Computed values

compound & space group & method & energy of formation [eV per atom] \\
\hline
layered perovskite Sr2Nb2O7 & Cmc21, #36 & LDA & -3.28 \\
BaHCl & P4/nmm, #129 & r²SCAN+D3 & -1.92 \\
ZrSe2 & R-3m, #166 & HSE06+D3 & -1.52 \\
Tm2GaGe2 & P4/mbm, #127 & r2SCAN & -0.76 \\
CsCaI3 & Cmcm, #63 & r²SCAN+rVV10 & -1.85 \\
CaMg4Rh6Sb6 & Im-3m, #229 & r2SCAN & -0.49 \\
Rb3GeF7 & P4/mbm, #127 & r2SCAN & -2.98 \\
Cs2CdZrSe4 & Fddd, #70 & r2SCAN & -1.31 \\
PdP2O6 & Pmna, #53 & r2SCAN & -1.87 \\
Na3CdTcO6 & C2, #5 & r2SCAN & -1.55 \\
LaOsPO & P4/nmm, #129 & r2SCAN & -2.10 \\
CaAu4Cd2 & I4/mmm, #139 & r2SCAN & -0.49 \\
RaBaZnN2 & P4/nmm, #129 & r²SCAN+rVV10 & -0.58 \\
CsPoF5 & P4mm, #99 & PBEsol & -2.40 \\
LuHg3 & Cmcm, #63 & r2SCAN & -0.32 \\
Li3AlSb2 & Ibam, #72 & r²SCAN+rVV10 & -0.55 \\